First-principles data

Task: estimate the PBE result for Al at the Si position (site 3 of 5) in Si5C2Ge3 in Cm (1 out of 15).
Answer: DOS within ~0.4 eV of EF 0.159 states/eV per atom

Q: What does PBEsol give for the (101) surface of stishovite (SiO2) in P42/mnm (9.0 Å film)?
A: The surface energy σ is 2.18 J m⁻².
Experiment gives SiO2 (phase not stated) a mean surface energy of 0.287 J/m².

Q: What does PBEsol give for Ti2NbN3 in I4/mmm?
A: The a-axis lattice constant is 3.024 Å, the lattice constant c is 12.78 Å, the density ρ is 6.556 g/cm^3, the average nearest-neighbour interatomic distance is 2.093 Å and the shortest nearest-neighbor distance is 2.071 Å.

Task: estimate the r2SCAN result for the (11-20) surface of Sn2STe in R-3m (8.5 Å film).
Answer: electron affinity χ 3.81 eV

Task: estimate the MACE-MPA-0 (machine-learned potential) result for P at the S position (site 2 of 3) in alpha-aluminium sulfide in P61 (1 out of 18).
Answer: substitution energy E_sub 1.90 eV

Q: What does PBEsol give for Al3InP4 in P-43m?
A: The transverse acoustic velocity vT in polycrystalline form is 3.674 km/s and the θD^el is 437.9 K.

Q: What does PET-OMAD-S (machine-learned potential) give for the (010) surface of β-NaFeO2-type magnesium silicon nitride (thickness t = 9.7 Å)?
A: The surface energy σ is 2.08 J m⁻².

Task: estimate the PBEsol result for the (11-20) surface of Nb2CN in R-3m (4.7 Å film).
Answer: work function Φ 3.89 eV

Q: What does PBEsol give for the (110) surface of TaVRu2 in P4/mmm (thickness t = 4.1 Å)?
A: The average nearest-neighbour interatomic distance is 2.516 Å, the height difference between the highest and lowest nuclei in the film is 2.103 Å and the shortest nearest-neighbor distance is 2.476 Å.

Q: What does vdW-DF give for HfSnS4 in Imma?
A: The CBM effective mass is 0.27 m₀.

Q: What does LAK give for Se at the As position in B1 aluminum arsenide (1 out of 27) (remark: doubtful)?
A: The DOS within ~0.4 eV of EF is 0.259 states/eV per atom.

Task: estimate the PBE result for Sb substituting for Ge (site 1 of 5) in Ge5Si3C2 in Cm (10% Sb).
Answer: DOS within ~0.4 eV of EF 0.130 states/eV per atom